Computed values

## LuMgGaO4 in R3m
r2SCAN meta-GGA results
net moment: 0.00 μB/atom

## Ca2MnFeO5 in Pnma
r2SCAN+U results
net moment: 0.00 μB/atom